Calculated properties

Sr2Pt5B4 (space group C2/m) was studied in DFT (r2SCAN), where its average volume per atom equals 15.5 Å³ per atom.

Within r2SCAN+U, Cs2V4O9 (space group P42/m) is found to have a principal component of the electric field gradient at the cesium site of 1.62 ×10²¹ V/m², a η_Q(Cs) of 0.32, a magnitude of C_Q(Cs) of 0.135 MHz, a highest nuclear quadrupole resonance frequency of cesium of 0.029 MHz, a principal component of the electric field gradient at the vanadium site of 7.24 ×10²¹ V/m² and a η_Q(V) of 0.12.

Ba₄AmIr₃O₁₂ (space group C2/m) was studied in DFT (r2SCAN), where its absolute value of the spin moment μ_S at the Am site (SOC included) equals 4.40 μ_B.

C3H9N9O (space group P21) was studied in r2SCAN+rVV10, where its ΔH_f equals -0.25 eV per atom.

HfZrCTe (space group P63mc) was studied in DFT (r2SCAN), where its number of electrons in occupied 5p states per Te atom equals 4.4 and its centroid of the occupied Te 5p PDOS (E_F = 0) equals -4.31 eV.

SrEuTl₂ (space group P4/mmm) was studied in DFT (r2SCAN), where its ΔH_f equals -0.53 eV per atom.

MnIF (space group P2₁/c) was studied in r2SCAN+U+rVV10, where its absolute value of the spin moment μ_S at the Mn site (SOC included) equals 4.22 μ_B.

Within r2SCAN+rVV10 shifted to the HSE06 gap, KCaScBr₆ (space group P3̄1c) is found to have an index of refraction at 589 nm for light polarized perpendicular to the c-axis of 1.81 and a refractive index for 589 nm light polarised parallel to the c-axis of 1.80.

Within r2SCAN+rVV10, C6H18HgMnN4Sb2Se5 (space group P-1) is found to have an electron effective mass parallel to the layers of 0.47 m0, an n-type DOS effective mass of 3.3 m0, a CB effective density of states at room temperature of 1.5e+20 cm^-3, an energy separation to the next conduction band of the same spin of 0.10 eV, a hole effective mass m_h* of 5.0 m0 and an intralayer hole effective mass of 4.3 m0.

Within r2SCAN+rVV10, Tl₃La₂CeTe₆ (space group C2/m) is found to have a site-projected magnetic moment of Ce of 1.05 μ_B.

Within r2SCAN + spin-orbit coupling, HfO₂ (space group Pmn2₁) is found to have a SOC-induced valence-band spin splitting of 0.00 meV and a spin splitting Δ_CB of 150 meV.

Within r2SCAN+U, MgFeTi₄O₁₀ (space group Amm2) is found to have a second-order elastic constant C44 of 52.5 GPa, a second-order elastic constant C55 of 71.2 GPa and a second-order elastic constant C66 of 74.8 GPa.

Within DFT (r2SCAN), Ti₂PtAu (space group P4/mmm) is found to have a bulk elastic modulus of 176 GPa.

Bi₂ZnO₄ (space group C2/m) was studied in r2SCAN shifted to the HSE06 gap, where its index of refraction at 589 nm approximately perpendicular to the bc-plane equals 2.29, its refractive index n for 589 nm light polarised at 7° to the c axis equals 2.37 and its real part of the refractive index for E ∥ b at 589 nm equals 2.42.

SrCaCrF7 (space group Pnma) was studied in r2SCAN+U, where its ratio of bulk modulus to shear modulus equals 2.48, its longitudinal wave speed c_L equals 5.39 km s⁻¹, its transverse elastic wave velocity v_t equals 2.76 km s⁻¹, its Debye sound velocity v_D equals 3.09 km s⁻¹, its Debye temperature θ_D equals 380 K and its lower limit of lattice thermal conductivity equals 1.0 W/(m K).

Within DFT (r2SCAN), Nb2NiAu (space group P4/mmm) is found to have an absorption cross section per unit volume of a small sphere in water from 400 to 700 nm of 14 μm²/μm³ and an absorption cross section per unit volume of a small sphere in water from 700 to 1350 nm of 4.0 μm²/μm³.

Ti₂AlSb₃ (space group P4̄m2) was studied in DFT (r2SCAN), where its real relative permittivity (n² − k²) at 633 nm equals 13 and its Im(ε) at 633 nm equals 23.

Within r2SCAN+rVV10, 1T-TaSe₂ is found to have an interband imaginary permittivity ε″ at 3 eV of 3.3 and an interband imaginary permittivity ε″ at 5 eV of 10.

Within r2SCAN+rVV10, V₂MoTe₅Se (space group Cm) is found to have a calculated E_g of 0.08 eV.

Within DFT (r2SCAN), SiTe₂ (space group P2₁/c) is found to have an electronic band gap at the r2SCAN level without SOC of 1.05 eV.

Within DFT (r2SCAN), Y₂FeGaC (space group P4/mmm) is found to have a real relative permittivity (n² − k²) at 633 nm of 4.4 and an Im(ε) at 633 nm of 19.

Ti₆AuBi (space group Pm3̄) was studied in DFT (r2SCAN), where its number of electrons in occupied 6p states per Bi atom equals 3.8 and its centroid of the occupied Bi 6p PDOS (E_F = 0) equals -4.13 eV.

CoAlO3 (space group R-3) was studied in hybrid DFT (HSE06), where its calculated E_g^dir equals 4.47 eV and its calculated band gap with SOC equals 4.47 eV.

Within DFT (r2SCAN), Nd2MoO6 (space group I41/acd) is found to have a principal component of the electric field gradient at the molybdenum site of -11.1 ×10²¹ V/m², a η_Q(Mo) of 0.00, a magnitude of C_Q(Mo) of 5.90 MHz and a highest nuclear quadrupole resonance frequency of molybdenum of 1.77 MHz.